DFT results

Crystal; Space group; System; Theory; Remark; Result
MnSe; Amm2; -; r²SCAN+rVV10; -; maximum local spin moment 4.327 μ_B
Ca2ZnO3; Immm, no. 71; -; r2SCAN meta-GGA; doubtful; hole conductivity effective mass (directional harmonic mean) 1.185 m_e
Pb8Se3Te5; Pmm2, no. 25; neutral Se monovacancy (V_{Se}) (site 3 of 3), simulation box of 32 atoms; HSE06 hybrid DFT; doubtful; calculated E_gap (HOMO-LUMO) 0.488 eV
PbSnSSe; P21/m, no. 11; (010) slab, 6.3 Å slab; DFT-LDA; doubtful: it includes the strain energy of another functional's geometry; surface energy σ 0.48 J/m²
HfPdNiAl; P63mc, no. 186; -; DFT (PBEsol); -; V/N 15.3 A^3/atom
Nb8Ni3Pt; C2/m, no. 12; -; HSE06 hybrid DFT; -; ΔEf -0.18 eV per atom
BaI4; P-1; (100) surface, 23.0 Å film; MS1; -; ionization potential (IP) 6.13 eV
Au6Ag5Sn; -; film, in (010) orientation,, ~9 Å thick ({11-20} of the parent hexagonal lattice); HSE12; -; density of states N(E) averaged over approximately EF ± 0.2 eV 0.243 states/eV per atom
Sr2AuN; R-3m, no. 166; (11-20) slab, 3.8 Å slab; r2SCAN meta-GGA; -; calculated E_gap 1.03 eV
Ca5Zn4Ge; P4/mmm, no. 123; (110) slab, 10.1 Å slab; HSE06 hybrid DFT; -; density of states N(E) averaged over approximately EF ± 0.2 eV 0.547 states/eV per atom
Ti4RhCo; P4/mmm, no. 123; (110) slab, 8.5 Å slab; r2SCAN meta-GGA; -; net spin moment 0.24 μB/atom
Zr2ZnN; R-3m, no. 166; Ti at the Zr position (Ti_{Zr}), 1-in-14 replacement; rev-vdW-DF2; -; density of states N(E) averaged over approximately EF ± 0.4 eV 0.502 states/eV per atom
Ti3AlC2; P63/mmc; Li substituting for Al, 1 in 8; r²SCAN+rVV10; -; density of states N(E) averaged over approximately EF ± 0.4 eV 0.360 states/eV per atom
Mg5Y3; Cmmm, no. 65; -; r²SCAN+SOC; -; density of states N(E) averaged over approximately EF ± 0.4 eV 0.765 states/eV per atom
Zr2RuZn; P4/mmm, no. 123; -; DFT-LDA; -; density of states N(E) averaged over approximately EF ± 0.2 eV 0.534 states/eV per atom
Pt5ZnAl2; Cmmm, no. 65; -; HSE06 hybrid DFT; -; density of states N(E) averaged over approximately EF ± 0.4 eV 0.146 states/eV per atom
Ni3Si4; R-3m, no. 166; -; HISS; -; density of states N(E) averaged over approximately EF ± 0.4 eV 0.223 states/eV per atom
Ca3Pd2Au; P4/mmm, no. 123; (110) slab, 4.9 Å slab; HSE12; -; calculated E_gap 0.00 eV
SrPdIn4; Cmcm, no. 63; -; DFT-LDA; -; density of states N(E) averaged over approximately EF ± 0.4 eV 0.368 states/eV per atom
Ru2Al3; I4/mmm, no. 139; Ti at the Ru position (Ti_{Ru}), 1-in-10 replacement; SevenNet-0 (machine-learned potential); -; substitution energy 0.32 eV
MgHgSe2; Cm; (010) surface, 6.4 Å film; DFT (PBEsol); -; surface energy σ 0.36 J/m²
Heusler TiCo2Al; Fm-3m; Re substituting for Ti, 1 in 8; PET-OMat-S (machine-learned potential); -; substitution energy 1.73 eV
Zr6PdBi2; P31m, no. 157; -; BEEF-vdW; -; density of states N(E) averaged over approximately EF ± 0.4 eV 0.810 states/eV per atom
Co4PtNi; P6/mmm; -; EAM (force field); -; "shear modulus (VRH average) 61.76 GPa; VRH-averaged elastic modulus E 168.6 GPa; C11 340.4 GPa; C12 181.1 GPa; C13 109.3 GPa; C33 387.7 GPa"